First-principles data

r2SCAN meta-GGA run on amorphous InGaZnO4 of low density (5.24 g/cm³), Zn atom (bonded to 4 O; to 5 O without the defect; 2.44 Å from the defect) at an O vacancy holding one H (charge +1; as H on metal; the missing O was bonded to 2 In and 2 Zn; nearest metals Zn at 1.7 Å, In at 2.3 Å, Zn at 2.4 Å, In at 2.8 Å and Zn at 4.3 Å) (remark: not checked against measurements; a learned potential made the glass; includes a lasting rearrangement of the glass; without the cell's charged background, about 0.2 eV higher per unit of positive charge; with the core hole its sign may differ) finished: initial-state Zn 1s binding-energy shift (relative to its element's mean in the defect-free film) = 0.04 eV, initial-state Zn 1s binding-energy shift (relative to the same atom without the defect) = -0.39 eV